Computed values

RPBE//r2SCAN+rVV10 gives the etch step (*O)3TiF + H2O(g) → (*O)2TiF(OH)···*OH (H2O adding across the Ti-O back bond; Ti in place of the reacting Si atom) on α-cristobalite SiO₂(101) slab terminated by 4.9 single Si–OH groups per nm² of surface (1.63 nm² cell) (remark: r2SCAN+rVV10 missed its lab check on barriers) an activation barrier (from the adsorbed state) of 0.58 eV, a transition-state energy (relative to the separated reactants) of 0.56 eV and a reverse barrier of 0.14 eV. rev-vdW-DF2 predicts that the band of the antisymmetric deformation of GeH3 bonded to Ge (2 modes per cell) at the reacting site after the step GeH4(g) + Cl* → GeH3* + HCl(g) (at a surface Ge atom next to Si) on Si(001)-2x1 with a chemisorbed Cl layer (2.4 nm² cell) (remark: not checked against measurements; the product may have lower forms) has an infrared intensity (per cell, field normal to the surface) of 0.3 km/mol.